Calculated properties

Task: estimate the DFT (r2SCAN) result for HgZn3Te4 in P3m1 (-1.5% biaxial strain in the (11-20) plane).
Answer: E_strained − E_unstrained 3.743 meV per atom and direction-averaged in-plane stress σ_ip (positive for tension) -1.298 GPa